Calculated properties

Compound & Space group & System & Method & Remark & Result \\
\hline
amorphous GeSe & - & reaction Ge-Se + H2O → Ge-OH + H-Se of one molecule with one Ge-Se bond, at one 2.43 Å bond picked for a low transition state, with the attacked Ge bonded to 2 Se and 2 Ge, and the leaving Se to 2 Ge at an angle of 94° to the bond & r2SCAN on r2SCAN+rVV10 geometries & not checked against measurements; a learned potential made the glass & encounter complex energy relative to the infinitely separated molecule and glass -0.05 eV \\
diffusion of S along the coincidence interface between Ir(111) and Ti-terminated TiN(111) & - & 16:13 supercell match, relative rotation 13.9°, with the strain (0.8% and 0.8%) applied to TiN & r2SCAN meta-GGA & this method missed its lab check; an idealized interface & ΔE$_{seg}$ (reference: most stable solute site in bulk Ir, negative = segregation favored) -1.35 eV \\
boron nitride (BN) & F$\bar{4}$3m, No. 216 & complex of a vacancy on the N sublattice and substitutional C on the N site ($\mathrm{V_{N}}$–$\mathrm{C_{N}}$), charge +1, spin 1/2, about Cs symmetry, nucleus: C with 4 B at 1.49 to 1.62 Å, part of the defect, 4.1 Å from the atom with the most spin & DD-PBE0 on HSE06 geometries & - & ¹³C isotropic hyperfine parameter a$_{iso}$ 0.64 MHz; axial component b of the carbon-13 hyperfine tensor (A∥ = a + 2b) 4.51 MHz; local spin population from Voronoi analysis 0.030 electrons \\
ZrF$_4$(100) in the β phase & - & ligand transfer F* + B(CH3)3 → CH3* + BF(CH3)2, which hands CH3 to a top Zr atom (originally bonded to 6 F), 1.54 nm² surface cell & rev-vdW-DF2//r2SCAN+rVV10 & not checked against measurements & adsorption energy E$_{ads}$ prior to reaction, with negative values for exothermic adsorption -0.22 eV; energy of reaction between the separated reactants and the separated products 0.82 eV; E(adsorbed products) − E(separated reactants) 0.17 eV; E$_{des}$ of the gaseous product 0.65 eV \\
(110) SrTiO$_3$/CaTiO$_3$ perovskite SL & - & alternating layers 2 and 2 cation planes thick, unstressed, P$\bar{1}$ structure, pseudocubic setting with a ≤ b & GGA-PBEsol & the same calculation in r2SCAN+rVV10 missed its lab check; omits the quantum motion that keeps real SrTiO3 non-polar & frequency of the soft mode polarized along a 33 1/cm; ω$_{soft}$ (E ∥ b) 33 1/cm; frequency of the c-polarised soft phonon 93 1/cm; proportion of the ionic dielectric response along a arising from the soft phonon 0.20; soft-mode share of the b-axis lattice permittivity 0.96; fractional soft-mode contribution to ε$_{ion}$ along c 0.10 \\
In-Ga-O in the amorphous phase (In:Ga at. ratio 1:2) & - & O atom (neighbours Ga at 1.83 Å (which has 4 O), In at 2.08 Å (5 O), In at 2.20 Å (6 O)), pristine, quenched model 3, 1 eV broadening, energies calibrated against the measured ZnO peak & r2SCAN with half a core hole & such values missed their lab check; a learned potential made the glass & rising-edge energy at 0.25 Mb in the O K-edge absorption spectrum 531.83 eV; O K-edge XAS intensity-weighted average energy (IWAE, 528–548 eV) 538.63 eV; O K-edge XANES peak energy (peak 1 of 2) 535.0 eV; position of the 2nd of 2 oxygen K-edge absorption peaks 537.8 eV \\
aqueous-phase Ti–O bond scission by HF + H$_3$O⁺ in the TiO$_2$ model cluster Ti(OH)$_3$-OTi(OH)$_3$ & - & 3 additional H2O treated explicitly, pre-associated etchant at 1 mol dm⁻³, initial addition of the new group to the metal as an alternative to the lowest route found & LC-ωPBE-D3(BJ)/SMD//B3LYP-D4 & this method missed its lab check; the metal has fewer neighbors than in many solids, so may react far more easily than its film; the metal may hold too few waters; ωB97M-V's barriers on metals are below measured ones; forms with a further bridge, which can be much lower, were left out & effective activation Gibbs energy at 25 °C (maximum rise above the lowest preceding minimum, reactants included) 51.8 kJ/mol \\
gaseous ZnMeBr & - & name: bromo(methyl)zinc & binary-encounter-Bethe (BEB) theory on G0W0 levels//ωB97X-D3(BJ) & not checked against measurements & ⟨σ$_{ion}$ v⟩ for Maxwellian electrons at kT_e = 2 eV 3e-16 m³/s; ⟨σ$_{ion}$ v⟩ for Maxwellian electrons at kT_e = 3 eV 2.5e-15 m³/s; ⟨σ$_{ion}$ v⟩ for Maxwellian electrons at kT_e = 5 eV 1.6e-14 m³/s; ⟨σ$_{ion}$ v⟩ for Maxwellian electrons at kT_e = 10 eV 7.8e-14 m³/s \\
Ta$_5$N$_6$ & P6$_3$/mcm, No. 193 & H interstitial defect ($\mathrm{H_{i}}$), 1 bar H$_2$ atmosphere, in the absence of compound formation & r2SCAN meta-GGA & not checked against measurements; the real crystal is probably full of vacancies, unlike this ideal one & base-10 logarithm of the solid solubility of hydrogen at 100 °C in atoms per matrix atom -14.0; base-10 logarithm of the solid solubility of hydrogen at 400 °C in atoms per matrix atom -9.5; base-10 logarithm of the solid solubility of hydrogen at 800 °C in atoms per matrix atom -7.5 \\
breaking of the silicon–silicon bond in SiH$_3$-SiH$_3$ (a molecular model of silicon) by the HF$_2$⁻ ion in water & - & microsolvated by 2 extra waters, 1 mol/L etchant, associative route & PBE0-D3(BJ)/SMD//B3LYP-D4 & this method missed its lab check & effective activation Gibbs energy at 25 °C (maximum rise above the lowest preceding minimum, reactants included) 102.0 kJ/mol; log10 of the reaction rate per bond in 1/s from the Eyring equation at 25 °C with 1 M etchant -5.1 \\
CCO adsorbate on Rh(100) & - & - & r2SCAN+rVV10//rev-vdW-DF2 & the same calculation in rev-vdW-DF2 missed its lab check & ΔE$_f$ (vs. CH$_4$(g), H$_2$O(g), H$_2$(g)) 2.63 eV \\
In-Zn-O in the amorphous phase (In:Zn at. ratio 2:1) & - & O atom (bonded to 3 In and 1 Zn; 3.17 Å from the defect) at interstitial H (charge -1; as H on metal; nearest metals In at 1.9 Å, In at 1.9 Å, In at 2.5 Å, In at 3.1 Å and In at 3.4 Å) & HSE06 on r2SCAN geometries & such values missed their lab check; a learned potential made the glass; the structure isn't a minimum in HSE06; usually not the lowest form at this charge; includes a lasting rearrangement of the glass; the sign means little, as η is near 1 & C_Q(¹⁷O) 3.42 MHz \\
hydroxylated α-Al$_2$O$_3$ (0001) with a bridging OH density of 15.3 nm⁻² & - & reaction O-H* + SiBr4 → O-SiBr3* + HBr (first ligand exchange), 1.37 nm² supercell & transition-state theory on HSE06-D3(BJ)//r2SCAN+rVV10 & r2SCAN+rVV10 missed its lab check on barriers & log10 of the rate constant (s⁻¹) for reaction from the adsorbed state at 300 °C 4.5; log10 of the rate constant (s⁻¹) for reaction from the adsorbed state at 400 °C 5.7 \\
bimolecular gas-phase exchange HfH$_3$Cl + SiH$_4$ → HfH$_4$ + SiH$_3$Cl & - & - & PBE0-D3(BJ)//ωB97X-D3(BJ) & not checked against measurements & enthalpy of reaction at 298 K 137.9 kJ/mol \\
amorphous In-Ga-Zn oxide (In:Ga:Zn = 3:2:1) & - & In atom (bonded to 6 O at 2.13 to 2.32 Å), defect-free, quenched sample 8 & HSE06 on r2SCAN geometries & such values missed their lab check, which had only other elements; a learned potential made the glass & ¹¹⁵In quadrupolar coupling constant C_Q 200 MHz \\
initially bare monoclinic WO3(001), after replacing 3.7 O per nm² by 2 F each & - & removal of one surface atom as WO2F2(g), 1.08 nm² cell & HSE06//r2SCAN+rVV10 & not checked against measurements; a rebuilt layer, which a real surface needn't reach; an upper bound & removal energy at the easiest site found, with any ligands taken from the surface 2.87 eV \\